{"formula": "TiTe5", "sg": "No. 63", "xc": "r2SCAN+rVV10", "exfoliation energy [meV/Å²]": 17.5, "exfoliation energy [meV/atom]": 77, "layer states at Fermi level [per eV per atom]": 0.07, "layer band overlap [eV]": 0.10, "layer work function [eV]": 4.43}
{"formula": "BiGaTe", "sg": "No. 8", "xc": "r2SCAN+rVV10", "exfoliation energy [meV/Å²]": 17.0, "exfoliation energy [meV/atom]": 81, "layer step in vacuum level [eV]": 0.56, "layer thickness between outermost nuclei [Å]": 4.17, "layer strain when freed [%]": 0.0}
{"formula": "BiZr4Te3", "sg": "No. 59", "xc": "r2SCAN+rVV10", "exfoliation energy [meV/Å²]": 31.0, "exfoliation energy [meV/atom]": 111, "layer states at Fermi level [per eV per atom]": 0.55, "layer work function [eV]": 3.87, "layer thickness between outermost nuclei [Å]": 4.56}
{"formula": "MnS2", "sg": "No. 12", "xc": "r2SCAN+rVV10", "exfoliation energy [meV/Å²]": 19.1, "exfoliation energy [meV/atom]": 61, "exfoliation energy from a better stacking [meV/Å²]": 19.5, "layer ionisation energy [eV]": 5.95, "layer electron affinity [eV]": 5.33}
{"formula": "Cr2TiTe6", "sg": "C2/m", "xc": "r2SCAN+rVV10", "exfoliation energy [meV/Å²]": 21.1, "exfoliation energy [meV/atom]": 86, "exfoliation energy from a better stacking [meV/Å²]": 23.7, "layer states at Fermi level [per eV per atom]": 0.30, "layer work function [eV]": 5.42}
{"formula": "CdMn2Br6", "sg": "No. 162", "xc": "r2SCAN+U+rVV10", "exfoliation energy [meV/Å²]": 12.5, "exfoliation energy [meV/atom]": 55, "layer ionisation energy [eV]": 7.00, "layer electron affinity [eV]": 3.40}
{"formula": "SrCu", "sg": "R-3m", "xc": "r2SCAN+rVV10", "exfoliation energy [meV/Å²]": 46.8, "exfoliation energy [meV/atom]": 185, "layer states at Fermi level [per eV per atom]": 0.65, "layer work function [eV]": 3.00, "layer thickness between outermost nuclei [Å]": 3.92}
{"formula": "VS2", "sg": "No. 187", "xc": "r2SCAN+rVV10", "exfoliation energy [meV/Å²]": 14.3, "exfoliation energy [meV/atom]": 41, "exfoliation energy from a better stacking [meV/Å²]": 21.7, "layer ionisation energy [eV]": 6.30}
{"formula": "AlSiPS", "sg": "P3m1", "xc": "r2SCAN+rVV10", "exfoliation energy [meV/Å²]": 16.0, "exfoliation energy [meV/atom]": 44, "exfoliation energy from a better stacking [meV/Å²]": 17.3, "layer step in vacuum level [eV]": 1.03}
{"formula": "Ca(NH3)2(BH4)2", "sg": "No. 60", "xc": "r2SCAN+rVV10", "exfoliation energy [meV/Å²]": 18.8, "exfoliation energy [meV/atom]": 26, "layer ionisation energy [eV]": 6.55, "layer electron affinity [eV]": 0.60, "layer thickness between outermost nuclei [Å]": 5.73}
{"formula": "Ge2SeS", "sg": "No. 11", "xc": "r2SCAN+rVV10", "exfoliation energy [meV/Å²]": 30.1, "exfoliation energy [meV/atom]": 126, "layer ionisation energy [eV]": 5.25, "layer electron affinity [eV]": 3.39}
{"formula": "BN", "sg": "No. 187", "xc": "r2SCAN+rVV10", "exfoliation energy [meV/Å²]": 22.1, "exfoliation energy [meV/atom]": 60, "layer ionisation energy [eV]": 6.04, "layer electron affinity [eV]": 0.84}
{"formula": "PdSO3", "sg": "P21/m", "xc": "r2SCAN+rVV10", "exfoliation energy [meV/Å²]": 19.0, "exfoliation energy [meV/atom]": 61, "layer ionisation energy [eV]": 7.21, "layer electron affinity [eV]": 5.88}
{"formula": "C7H4AgBrO3", "sg": "No. 14", "xc": "r2SCAN+rVV10", "exfoliation energy [meV/Å²]": 15.3, "exfoliation energy [meV/atom]": 28, "layer ionisation energy [eV]": 5.75, "layer electron affinity [eV]": 2.71, "layer thickness between outermost nuclei [Å]": 6.59}
{"formula": "U2HfS6", "sg": "C2/m", "xc": "r2SCAN+rVV10", "exfoliation energy [meV/Å²]": 15.9, "exfoliation energy [meV/atom]": 70, "layer states at Fermi level [per eV per atom]": 0.43, "layer work function [eV]": 5.38}
{"formula": "SrRe2O8", "sg": "No. 164", "xc": "r2SCAN+rVV10", "exfoliation energy [meV/Å²]": 24.5, "exfoliation energy [meV/atom]": 83, "layer ionisation energy [eV]": 9.10}